Computed values

formula & space group & case & method & remark & result \\
\hline
wurtzite AlN & P63mc & Ca on Al's site next to Mg on Al's site, charge 0, spin 1, about Cs symmetry, nucleus: Al with 4 N at 1.83 to 1.92 Å, 1.92 Å from the atom with the most spin, mean of 2 alike & DD-PBE0 on HSE06 geometries & the ground state is unsure; the isotropic part lacks core polarization & isotropic ²⁷Al HFCC -13.4 MHz; ²⁷Al anisotropic hyperfine constant b (A∥ = a + 2b) 0.41 MHz \\
low quartz (silicon dioxide) & - & phosphorus replacing silicon next to carbon replacing oxygen (P$_\text{Si}$–C$_\text{O}$), spin magnetic moments of 1 and 2 μB in charge states +2 and +1, respectively, metastable in charge state +1 & r²SCAN & one charge is never the lowest (negative U); it has rearranged away from the named sites; a lower electronic state was found; the pair isn't bound at some charges; such energies were too low in their lab check & vertical emission energy for radiative capture of an electron by the defect in charge state +2 1.28 eV; vertical optical transition energy for electron ionization at q = +1 5.98 eV; vertical transition energy for radiative hole capture, initial charge state +1 0.63 eV; vertical photoionization energy for hole emission from charge state +2 5.32 eV \\
the reaction MoHCp(CO)3* + O* → MoH(cyclo[CCHCHCHCH])(CO)3* + OH* on Mo(110) & - & - & harmonic transition-state theory on rev-vdW-DF2 & this method missed its lab check on barriers; an adsorbate's ring lies on the surface, and has nearly left its metal; a much lower path may exist & log10 of the reverse rate constant in s⁻¹ at 300 °C, per site at unit coverages -3.9 \\
reaction Rh(EtCp)(cod)* → Rh(EtCp)* + cod* on Rh(111) precovered with 5.7 NH per nm² & - & 1.57 nm² cell, cod: 1,5-cyclooctadiene & harmonic transition-state theory on r2SCAN+rVV10//rev-vdW-DF2 & the same calculation in rev-vdW-DF2 missed its lab check on clean surfaces' barriers; the barrier may be too high, as the path starts above the reactants' lowest state; the energy of spin polarization is rev-vdW-DF2's; DFT didn't follow the whole path; the slab's lower magnetic state isn't used; may be too fast, as any rise to the separated fragments isn't counted & log10 k$_{fwd}$ (s⁻¹) at 200 °C -15.0; log10 k$_{fwd}$ (s⁻¹) at 300 °C -10.0; log10 k$_{fwd}$ (s⁻¹) at 400 °C -6.5; log10(reaction probability per collision from the gas) at 300 °C, site blocking by the layer ignored -17.7 \\